Computed values

| crystal | space group | case | method | surface energy per unit area [J/m²] |
|---|---|---|---|---|
| tetragonal Ag$_2$BGaS$_4$(110) slab | I-4 | - | r²SCAN+rVV10 | 0.88 |
| ScC | Pnma | (111) surface | PBEsol | 1.84 |
| filled beta-Mn-type Mo$_3$NNi$_2$(210) slab | - | without spin polarization | r²SCAN | 2.95 |
| monoclinic Ge$_4$Ni$_3$Pt(012) slab | P2$_1$/m | without spin polarization | r²SCAN | 1.21 |
| CaPbTe2 | P4/mmm | (210) surface | r²SCAN+rVV10 | 0.49 |
| monoclinic Al$_9$Co$_2$(011) slab | P2$_1$/c | without spin polarization | r²SCAN | 1.52 |
| orthorhombic Pd$_4$Si$_2$Y(102) slab | Pnma | - | r²SCAN | 1.32 |
| tetragonal CuGa$_2$LiTe$_4$(102) slab | I-4 | - | r²SCAN+rVV10 | 0.49 |
| rhombohedral Cd$_3$GaSbTe$_3$(13-41) slab | R3m | - | r²SCAN+rVV10 | 0.53 |
| triclinic HfO$_{24}$Sr$_8$Zr$_7$(001) slab | P-1 | - | r²SCAN | 1.25 |
| tetragonal CaGe$_4$Ir$_4$Li(001) slab | P4/mmm | - | r²SCAN | 0.47 |
| orthorhombic Cu$_5$Pd$_5$Sm$_2$(001) slab | Cmmm | - | r²SCAN | 1.56 |